DFT results

At the transition-state theory on r2SCAN+rVV10 level, the reaction O-H* + MoO2Cl2 → O-MoO2Cl* + HCl at a full inhibitor layer of benzotriazole (bound by benzotriazole + OH* → C6H4N3* + H2O; 2.1 per nm²) on amorphous SiO2 surface with an OH density of 4.1 nm⁻² (supercell area 1.45 nm², p_gas = 10 Pa) (remark: not checked against measurements; one patch of a glass that a learned potential made; the slab has a lower form; with estimated vibrations) shows an Arrhenius Ea of the reaction from the adsorbed state at 400 °C of 1.37 eV, a log10(A / s⁻¹) for the reaction from the adsorbed state at 400 °C of 13.2, a log10 of the forward rate constant from the adsorbed state (s⁻¹) at 400 °C of 3.0, a decadic logarithm of the reverse reaction rate constant, k in s⁻¹, at 400 °C of 10.3, an EA (Arrhenius) for volatile product desorption at 400 °C of 0.43 eV and a lg(A/s⁻¹), desorption of the gaseous product, T = 400 °C of 15.1.